According to DFT-r2SCAN, the ZrNi5Al4(110) surface (P4/mmm) (8.2 Å thick film) has a WF of 4.4 eV. According to MACE-MPA-0 (machine-learned potential), ordered PbS0.5Se0.5 (Pmn21) has a Voigt–Reuss–Hill shear modulus of 19.12 GPa, an isotropic Young's modulus in the Voigt–Reuss–Hill (VRH) scheme of 49.31 GPa, a νH of 0.289, an isotropic aggregate VP of 2.925 km/s, a polycrystalline shear wave velocity of 1.592 km/s and a θD^el of 172.3 K. At the DFT-r2SCAN level, the Li2NiO3(010) surface (C2/m) (12.6 Å thick film) shows a maximum local spin moment of 1.871 Bohr magnetons. According to rVV10, a sheet of Mo2S2SeTe (C2/m) (3 layers) (remark: doubtful) has a VBM depth below vacuum of 4.7 eV. At the PET-OMat-S (machine-learned potential) level, neutral silver on the scandium site (AgSc) in Sc2AgAl2 (P4/mbm) (30-atom supercell, elemental reference states) shows a defect formation energy of 1.1 eV. According to PET-OMat-S (machine-learned potential), the ScTiPd2(110) surface (P4/mmm) (6.7 Å thick film) has an E_surf of 1.2 J m-2. At the DFT-r2SCAN level, a palladium-for-silicon substitution (PdSi) in L12 trinickel silicide (1-in-8 replacement) shows a cell parameter a of 3.485 Å, a mean dopant-site bond length (CN = 12) of 2.531 Å and a lattice volume change on a per-atom basis of 1.744 %. According to DFT-r2SCAN, a neutral copper vacancy (VCu) (site 2 of 3) in AuCu5Zn2 (Pbam) (32-atom supercell) has an average outward movement of the atoms coordinating the defect site of -0.021 Å and a displacement d_max of the most displaced host atom of 0.129 Å. At the HSE12s level, Ba2ZnO3 (C2/c) shows a computed maximum bandgap in the neighbourhood of the Fermi energy of 4.786 eV and a computed HOMO-LUMO gap of 4.786 eV. According to DFT (LDA), ZrSiO4 (zirconium silicate) (I41/amd) has a computed maximum bandgap in the neighbourhood of the Fermi energy of 4.613 eV and a computed HOMO-LUMO gap of 4.613 eV. When it is measured, the band gap is 6.5 eV (body-centred tetragonal, approximate). According to PET-OMat-S (machine-learned potential), Ga substituting for Ge in GeO2 (Pnma) (1 in 8) has a substitution energy of 1.4 eV. According to DFT-r2SCAN, a lutetium-for-lanthanum substitution (LuLa) (site 2 of 2) in La3Pt2Ge4 (C2/m) (with 11.1% lutetium) has a cell parameter a of 11.34 Å, a unit cell dimension b of 4.348 Å, a lattice parameter c of 8.523 Å, a mean dopant-site bond length (CN = 12) of 3.228 Å and a lattice volume change on a per-atom basis of -1.691 %.